Within optPBE-vdW, the (11-20) face of IrSb [P6₃/mmc, #194] (8.0 Å thin film) (remark: doubtful) is found to have a density of states within about 0.2 eV of the Fermi level of 0.576 states/eV per atom. The Te(Se)⁰ defect in Cd₄MnSe₄Te [I-4, #82] (30-site supercell, all Δμ = 0 relative to the elemental phases) was studied in HSE, where its formation energy equals 0.48 eV. Within DFT-LDA, the (110) surface of Sc3BiTe2 [I4/mmm] (11.7 Å film) is found to have a theoretical band gap of 0.00 eV. The (110) face of Mo₄Nb₅ [I4/mmm, #139] (13.6 Å thin film) was studied in SevenNet-l3i5 (machine-learned potential), where its surface energy equals 2.18 J/m2. The In(Zn) defect (next to 1 Pd and 9 Zn) in LaPdZn₁₁ [P-1, #2] (substituted fraction x = 1/22) was studied in HISS, where its density of states within about 0.4 eV of the Fermi level equals 0.256 states/eV per atom. Mg substituting for In (next to 2 P and 2 Sb) in In2Ga3P2Sb3 [Cm] (1 in 6) was studied in r²SCAN (remark: doubtful), where its substitution energy equals -0.32 eV. The (100) surface of LaRhPdSbAs [P4/nmm] (8.9 Å film) was studied in r²SCAN, where its surface energy equals 1.06 J/m2. The (11-20) surface of AgInSe2 [R-3m] (3.9 Å film) was studied in GGA-PBEsol, where its surface energy equals 0.23 J/m2. Within r²SCAN, Cr₅CuSe₈ [I-4m2, #119] is found to have a lattice constant a of 7.417 Å and a lattice constant c of 10.49 Å. AsSU [P4/nmm, #129] was studied in TM, where its density of states within about 0.2 eV of the Fermi level equals 1.335 states/eV per atom, its spin polarisation near the Fermi level equals 83.40 % and its largest spin moment on one atom equals 2.240 μB. Experiment gives it an ordered moment of 1.14 μB (for U, neutron diffraction). Within HSE, As substituting for Te (site 1 of 2) in Zn3SSeTe [Pm] (1 in 4) (remark: doubtful: the run may have ended in a false, metastable or unconverged electronic or spin state) is found to have a theoretical widest gap near the Fermi level of 1.279 eV. Within MS-B86bl, the (100) face of BaCu₂Sb₂ [P4/nmm, #129] (9.3 Å thin film) is found to have a density of states within about 0.2 eV of the Fermi level of 0.423 states/eV per atom.